r2SCAN+rVV10 run on polar orthorhombic (Pca21) Hf0.25Zr0.75O2 with Ti on 3.12% of the cation sites, stress-free, one quasi-random Zr24Hf7TiO64 cell, uniform polarization reversal through the tetragonal structure (remark: not checked against measurements) finished: ferroelectric switching energy barrier = 46.0 meV per formula unit, energy of the switched state relative to the initial state, with the dopant sites unchanged = 0.3 meV per formula unit, spontaneous polarization Ps (half the switched charge along c) = 53.3 μC/cm²
r²SCAN run on InGaZnO₄:P (R3m, 11.1% substitution on the In site, [P] = 1.4×10²¹ cm⁻³), Ga and Zn ordered into separate layers, periodic C1h impurity centers in the neutral charge state, lattice vectors from r2SCAN before doping, SOC off (remark: not checked against measurements) finished: calculated Eg (undoped host) = 1.749 eV
RPBE on r2SCAN geometries run on Pt-Al compound PtAl₂ (space group Fm3̄m), Ga impurity, chemical potentials bounded by the elemental phases or spontaneous vacancy formation, competing compounds not considered (remark: the same calculation in r2SCAN missed its lab check) finished: activation energy for Al-vacancy-mediated diffusion at equilibrium under Pt-rich conditions, referenced to the most stable site = 1.64 eV, Q (V_Al mechanism, equilibrium, Al-rich, from the most stable site) = 3.81 eV
DD-r2SCAN run on InGaZnO₄ (indium gallium zinc oxide) (space group P2/m), pair made of a native O interstitial and a substitutional Hf impurity at the In site, cation-ordered model, 6-fold O-coordinated In site, mean neighbour distance 2.19 Å, spin moment 1 μB at charge 0 and 0 μB at charge -1 (remark: one charge is never the lowest (negative U)) finished: configuration-coordinate difference ΔQ between the q = 0 and q = -1 equilibrium geometries = 3.52 amu^½ Å, maximum displacement of any atom between the q = 0 and q = -1 geometries = 0.23 Å
transition-state theory on HSE06-D3(BJ)//r2SCAN+rVV10 with a CCSD(T) cluster correction run on α-cristobalite SiO₂(101) with 4.9 Si-CH₃ per nm², etch step (*O)3Si(CH3) + HF(g) + HF(g) → (*O)3SiF + CH4(g) + HF(g) (HF replacing CH3, with a second HF as the proton's relay), A_cell = 1.63 nm² (remark: r2SCAN+rVV10 missed its lab check on barriers) finished: log10 of the elementary-step rate constant in s⁻¹ from the adsorbed state at T = 25 °C = -30.1, log10 of the elementary-step rate constant in s⁻¹ from the adsorbed state at T = 250 °C = -12.3, log10 of the elementary-step rate constant in s⁻¹ from the adsorbed state at T = 600 °C = -2.9
ωB97M-V//ωB97X-D3(BJ) run on the gas-phase abstraction HfI4 + SiCl3 → HfI3 + SiCl3I (remark: this method missed its lab check on transition metals' reaction enthalpies; strong spin-orbit coupling is left out) finished: enthalpy change of the reaction at 298 K = 34.6 kJ/mol, molar Gibbs energy change on reaction at 100 °C and a pressure of 1 bar = 29.5 kJ/mol, molar Gibbs energy change on reaction at 200 °C and a pressure of 1 bar = 27.7 kJ/mol, molar Gibbs energy change on reaction at 300 °C and a pressure of 1 bar = 25.8 kJ/mol, molar Gibbs energy change on reaction at 400 °C and a pressure of 1 bar = 23.8 kJ/mol
r2SCAN ΔSCF run on amorphous InZnO_x (In/Zn = 5/1), O atom (neighbours In at 2.01 Å (which has 5 O), In at 2.02 Å (6 O), In at 2.08 Å (6 O); 2.73 Å from the defect) at interstitial H (charge -1; as H on metal; nearest metals In at 1.9 Å, In at 1.9 Å, In at 3.1 Å, In at 3.3 Å and Zn at 3.4 Å) (remark: not checked against measurements; a learned potential made the glass; usually not the lowest form at this charge; without the cell's charged background, about 0.2 eV higher per unit of positive charge) finished: O 1s binding energy relative to the average for oxygen in the defect-free film = -0.63 eV
PBEsol on r2SCAN geometries run on TiB₂ (titanium boride) (space group P6/mmm), substitutional In impurity at the Ti site (remark: not checked against measurements; may not be converged with the cell's size) finished: solution energy of In relative to bulk In and bulk Ti = 6.93 eV
r2SCAN molecular dynamics run on bare non-crystalline Al₂O₃, one impact of a neutral 15 eV Ar atom, perpendicular incidence, impact site 0.1 Å from the centre of the largest hollow among the top atoms, path missing O (1.6 Å below the top) by 0.60 Å and Al (1.7 Å below the top) by 1.78 Å, slab temperature 0 K, depth origin at the host's highest atom, increasing downward (remark: one trajectory, not a mean; a learned potential made the glass) finished: instantaneous separation r between the projectile and its nearest neighbour at 1.3 fs = 3.37 Å, instantaneous separation r between the projectile and its nearest neighbour at 8.9 fs = 2.73 Å, instantaneous separation r between the projectile and its nearest neighbour at 16.7 fs = 2.14 Å, instantaneous separation r between the projectile and its nearest neighbour at 25.7 fs = 1.84 Å, instantaneous separation r between the projectile and its nearest neighbour at 42.9 fs = 2.27 Å, instantaneous separation r between the projectile and its nearest neighbour at 77.6 fs = 2.46 Å
RPBE on r2SCAN+rVV10 geometries run on shorted wurtzite-Al₀.₆₇Sc₀.₃₃N (0001) capacitor with Pt(111) as the lower and Pd(111) as the upper electrode, 8 cation planes thick, ordered alloy with zigzag chains of the rarer cation, fcc Pt and fcc Pd strained to fit the film, abrupt single-domain model, polarized away from the top interface (remark: not checked against measurements) finished: electric field in the film perpendicular to the interfaces (positive in the polarisation direction) = 0.5 MV/cm
LAK on r2SCAN geometries run on amorphous InZnO_x (In/Zn = 1/2), O atom (bonded to 1 In and 3 Zn; 2.95 Å from the defect) at an O vacancy (charge +2; the missing O was bonded to 1 In and 3 Zn; nearest metals Zn at 1.8 Å, In at 2.5 Å, Zn at 2.5 Å, Zn at 2.6 Å and In at 3.3 Å) (remark: such values missed their lab check; a learned potential made the glass; includes a lasting rearrangement of the glass; the sign means little, as η is near 1) finished: ¹⁷O C_Q = -1.89 MHz
r2SCAN with semicore states run on amorphous In-Ga-Zn oxide (In:Ga:Zn = 1:4:1), In atom (bonded to 6 O at 2.11 to 2.26 Å), defect-free, quenched sample 5 (remark: such values missed their lab check, which had only other elements; a learned potential made the glass) finished: ¹¹⁵In quadrupolar coupling constant C_Q = -146 MHz